Calculated properties

r²SCAN run on Ti2PtNiSi2(100) (space group Pmn2_1), d_slab = 7.4 Å finished: average distance from each atom to its closest neighbor = 2.390 Å, slab thickness between the outermost nuclei = 6.024 Å, minimum distance between any two atoms = 2.239 Å
GGA-PBEsol run on ordered Zr0.5Ti0.5Si(100) (space group Pmn2_1), d_slab = 9.2 Å finished: calculated E_gap = 0.0 eV
r²SCAN run on α-GeTe (space group R3m), neutral Ge-on-Te antisite, 32-atom cell, Te-rich (remark: doubtful: it includes the strain energy of another functional's geometry) finished: E_form = 1.9 eV
MACE-MPA-0 (machine-learned potential) run on PtCoOSe (space group R3m), (11-20) surface, 4.7 Å film finished: surface energy γ = 0.3 J/m^2